Calculated properties

With transition-state theory on r2SCAN+rVV10, we obtain for the etch step (*Si)2SiF2 + H2O(g) → (*Si)SiF2(OH) + *SiH (H2O breaking the Si-Si back bond; once the site has reacted with 1 F2) on (2×1) Si(100) with one fluorine atom chemisorbed on each atom of the surface dimers (1.18 nm² cell) (remark: this method missed its lab check on barriers) a base-10 logarithm of the reaction rate in s⁻¹ per unoccupied site, starting from the gaseous reactant at 1 Torr and 25 °C of -7.7, a base-10 logarithm of the reaction rate in s⁻¹ per unoccupied site, starting from the gaseous reactant at 1 Torr and 250 °C of -3.7, a base-10 logarithm of the reaction rate in s⁻¹ per unoccupied site, starting from the gaseous reactant at 1 Torr and 600 °C of -1.4, a log10 of the rate constant in s⁻¹ for reaction from the adsorbed state at 25 °C of -6.0, a log10 of the rate constant in s⁻¹ for reaction from the adsorbed state at 250 °C of 1.5 and a log10 of the rate constant in s⁻¹ for reaction from the adsorbed state at 600 °C of 5.5.